At the HISS level, Si on Hf's site in HfO2 in Pca21 (net spin 0 μB at charge 0 and 1 μB at charge -1, in a metastable form at charge 0) (remark: from an extrapolated curve; such values missed their lab check) shows a structural relaxation energy of the q = -1 state from the atomic positions of the q = 0 state of 2.22 eV and a Huang-Rhys parameter for charge state -1, from the relaxed geometry of charge state 0 of 75. At the r²SCAN level, N on O's site next to Sc on Mg's site in MgO in Fm-3m (in its lowest form at each charge) (remark: not checked against measurements) shows a relaxation volume ΔV_rel of the 0 charge state of 6.9 Å³, a (dE_f/dε_∥)_min over orientations, (001) biaxial strain, tension positive, q = 0 of -102 meV/%, a maximum dE_f/dε over defect orientations for biaxial tensile strain in the (001) plane, charge state 0 of -94 meV/%, a dE_f/dε for uniaxial stress ∥ [110] (ε > 0 in tension, q = 0, min. over orientations) of -48 meV/% and a strain derivative of the defect formation energy for uniaxial stress along [110] (tensile strain positive), charge state 0, maximum over defect orientations of -44 meV/%. According to r2SCAN+rVV10, an adsorbed Mn monomer on Al(111) stretched biaxially by 1.5% (remark: this method missed its lab check on metal adatoms) has an Ead, free-atom reference (negative for exothermic adsorption) of -2.168 eV. According to ωB97M(2) with measured sublimation enthalpies, the reaction 1/2 [Cu(iPr-amd)]2(g) + 7/6 AlI3(g) → Cu(s) + 7/6 AlI(g) + CH3CH(CH3)NCHCH3(g) + 2/3 CH2CCH2(g) + HCN(g) + 7/3 HI(g) (iPr-amd: N,N'-diisopropylacetamidinate) (remark: the same calculation in ωB97M-V missed its lab check) has a ΔH(298 K) of reaction of 7.33 eV. According to rev-vdW-DF2, the reaction Hf(N(CH3)2)4(g) + 2 SiH4(g) → HfSi2(s) + 4 CH3NCH2(g) + 6 H2(g) (remark: this method missed its lab check, putting depositions too far uphill) has a ZPE-uncorrected reaction energy (electronic energies only) of 4.57 eV, a Gibbs reaction energy at 200 °C, all gases at 1 bar each of -0.47 eV, a Gibbs reaction energy at 300 °C, all gases at 1 bar each of -1.35 eV and a Gibbs reaction energy at 400 °C, all gases at 1 bar each of -2.25 eV. At the r²SCAN level, a Zn atom (bonded to 4 O; 2.92 Å from the defect) at interstitial H (charge -1; as H on metal; nearest metals In at 1.8 Å, Zn at 2.7 Å, In at 2.8 Å, Zn at 2.9 Å and Zn at 2.9 Å) in amorphous InZnO_x (In/Zn = 1/5) (remark: such values missed their lab check; a learned potential made the glass; usually not the lowest form at this charge; includes a lasting rearrangement of the glass) shows a C_Q(⁶⁷Zn) of 23.6 MHz and an EFG asymmetry parameter η of 0.29. According to r2SCAN with semicore states, an O atom (bonded to 1 In, 2 Ga and 1 Zn at 1.89 to 2.32 Å) in amorphous indium gallium zinc oxide with an atomic ratio of In:Ga:Zn = 2:1:3 (defect-free, quenched sample 3) (remark: such values missed their lab check; a learned potential made the glass) has a ¹⁷O quadrupole coupling constant (C_Q) of -1.85 MHz. At the LAK on r2SCAN geometries level, an O atom (bonded to 2 In, 1 Ga and 1 Zn at 1.91 to 2.40 Å) in amorphous indium gallium zinc oxide with an atomic ratio of In:Ga:Zn = 10:1:1 (defect-free, quenched sample 7) (remark: such values missed their lab check; a learned potential made the glass) shows a ¹⁷O quadrupole coupling constant (C_Q) of -2.38 MHz. According to HSE, V_O–N complex near the a-HfO2/a-SiO2 interface, model 2 (1.0 Å into the amorphous HfO2 from interface 1) (remark: one site in one model; shallow levels aren't counted; includes a wider rearrangement of the stack; a more oxidized form may be more stable) has a stable charge state at the VBM of amorphous HfO2 of 5 e and a q at EF = E_CBM of amorphous HfO2 of -1 e. At the rev-vdW-DF2 level, CHC(CF3)O_ads on iridium (100) shows a shortest adsorbate-to-substrate C–Ir bond distance of 2.02 angstrom, a shortest adsorbate-to-substrate O–Ir bond distance of 2.10 angstrom, a d(C–H) in the adsorbate of 1.09 angstrom, a longest carbon-carbon bond length in the adsorbate of 1.53 angstrom, a d(C–O) in the adsorbate of 1.38 angstrom and a longest C-F bond length in the adsorbate of 1.36 angstrom. According to DD-RSH-CAM, the Ba_Al defect in B3 aluminum phosphide (remark: not converged with the cell's size; this method missed its lab check) has a (1+/0) donor level above the valence band of 0.95 eV and a (1+/0) donor level below the conduction band of 1.54 eV. According to r2SCAN on HSE06 geometries, the C_B–C_B pair in c-boron nitride (charge +1, spin 1/2, about Cs symmetry, nucleus: C with 4 N at 1.42 to 1.52 Å, part of the defect, 2.85 Å from the atom with the most spin) has a Voronoi spin population of the atom of 0.006 electrons.